DFT results

Formula & Symmetry & Case & Theory & Average volume per atom [Å^3/atom] \\
\hline
Ag2CuSn & P3m1 & at 2 GPa & DFT (LDA) & 16.6 \\